Simulation summary

formula	symmetry	system	functional	result	observed
TiPdSi2	Pmn21	(010) surface, 17.2 Å film	DFT-PBE	WF 4.56 eV	-
hexagonal hafnium diboride	-	-	PET-OMAD-S (machine-learned potential)	formation enthalpy -1.05 eV/atom	formation enthalpy = -329 kJ/mol (298 K)